| compound | case | functional | isotropic ¹⁴N hyperfine coupling a [MHz] | axial ¹⁴N hyperfine coupling b (A∥ = a + 2b) [MHz] | quadrupole coupling eQVzz/h of ¹⁴N [MHz] | net spin on the atom (in its Voronoi cell) [electrons] |
|---|---|---|---|---|---|---|
| Al1 N1 | zinc substitutional on aluminum complexed with a zinc substitutional on aluminum, charge -1, spin 1/2, about Cs symmetry, nucleus: N with 4 Al at 1.88 to 1.90 Å, 2.95 Å from the atom with the most spin, mean of 2 alike | PBEsol on HSE06 geometries | 0.52 | 1.04 | 0.15 | 0.018 |